Calculated properties

Q: What does DFT-r2SCAN give for Mg4ZnS2Se3 (space group Imm2)?
A: The atomic volume is 24.1 Å^3/atom.

Task: estimate the LAK result for Ba3GeN (space group Pm-3m).
Answer: atomic volume 33.6 Å^3/atom

Q: What does vdW-DF2 give for Cs2PtF6 (space group Fm-3m)?
A: The atomic volume is 21.2 Å^3/atom.

Q: What does r2SCAN+SOC give for K2Al2Po3Te (space group Fmm2)?
A: The atomic volume is 34.9 Å^3/atom.